Computed values

At the optB88-vdW//rev-vdW-DF2 level, the reaction CH3CH2CH3* → CH3CH2CH2* + H* on Al-terminated Al3Ta(110) (remark: the same calculation in rev-vdW-DF2 missed its lab check) shows an activation energy from the adsorbed reactant of 1.66 eV and a TS energy vs. gas-phase reactant of 1.31 eV.
At the hybrid DFT (HSE06) level, a Se-for-O substitution (SeO) in alpha-quartz SiO2 in P3_221, #154 (total magnetization (μB): 1 for q = -1, 0 for q = -2, metastable minimum for q = -2) (remark: one charge is never the lowest (negative U); it has rearranged away from the named sites; such energies were too low in their lab check) shows an optical ionization energy (vertical) for electron detrapping from charge -2 of 3.64 eV and a vertical emission energy for radiative capture of a hole by the defect in charge state -2 of 4.19 eV.
At the hybrid DFT (HSE06) level, monoclinic (P21/c) Hf0.75Zr0.25O2 with La on 6.25% of the cation sites and compensating vacancies on 1.56% of the O sites (stress-free, one quasi-random Hf23Zr7La2O63 cell) (remark: not checked against measurements) shows a pseudocubic short-axis length of 5.159 Å, a pseudocubic lattice parameter b_pc, with a_pc ≤ b_pc ≤ c_pc of 5.222 Å and a largest pseudocubic lattice parameter of 5.329 Å.
At the r²SCAN+rVV10 level, La,W-codoped polar orthorhombic HfO2 (Pca2₁) with 12.5% La and 6.25% W on the cation sites (fully relaxed, one Hf26La4W2O64 SQS, uniform shift-across (SA) switching path through Pbcm, O passing through the cation planes) shows an anion switching displacement relative to the cations (mean) of 0.789 Å and an average effective charge carried by an anion during switching of -2.04 e.